Computed values

Q: What does DFT (r2SCAN) give for an O atom (neighbours Zn at 2.01 Å (which has 4 O), Zn at 2.03 Å (5 O), Zn at 2.04 Å (3 O), Zn at 2.05 Å (5 O); 3.37 Å from the defect) at an O vacancy with one H 2.4 Å away (charge -1; as H on metal; the missing O was bonded to 1 In and 2 Zn; the metals nearest to the vacant site are Zn at 1.5 Å, Zn at 1.6 Å, In at 2.4 Å, Zn at 2.8 Å and Zn at 2.9 Å) in amorphous InGaZnO_x (In/Ga/Zn molar ratio 5/1/6) (remark: such values missed their lab check; a learned potential made the glass; it may ionize in a larger cell; metals trap two of the electrons, and in HSE06 such forms are almost never as stable as charge +1)?
A: The quadrupole coupling C_Q of ¹⁷O is -1.76 MHz and the field-gradient asymmetry η is 0.81.

Task: estimate the LAK on r2SCAN geometries result for a Ga atom (bonded to 4 O at 1.83 to 1.87 Å) (the higher in coupling of 2 such) in indium gallium oxide (amorphous, 1 In per 2 Ga) (quenched sample no. 6, free of defects) (remark: such values missed their lab check; a learned potential made the glass).
Answer: quadrupole coupling C_Q of ⁷¹Ga 15.2 MHz

Task: estimate the PBE0-D3(BJ)/SMD//B3LYP-D4 result for the reaction of F⁻ with the SiH2(SiH2)5 ring in water breaking its SiH2-SiH2 Si-Si bond (cluster model of amorphous Si) (microsolvated by 3 extra waters, 1 mol/L etchant, associative route) (remark: this method missed its lab check).
Answer: Gibbs energy barrier at 25 °C (largest rise from the reactants or any minimum reached first) 101.2 kJ/mol and log10 of the Eyring rate per bond in s⁻¹ (25 °C, 1 mol/L of etchant) -4.9

Q: What does DFT (r2SCAN) give for Au diffusion via vacancies in hexagonal NbSi2 in P6_222, no. 180 (substitutional on the Si site, paired with a Si vacancy, chemical potentials limited by the elemental phases or spontaneous vacancy formation, competing compounds neglected) (remark: this method missed its lab check; diffusion in real samples may be far faster)?
A: The activation energy of diffusion with equilibrium vacancies (Nb-rich) is 2.29 eV and the activation energy of diffusion with equilibrium vacancies (Si-rich) is 3.09 eV.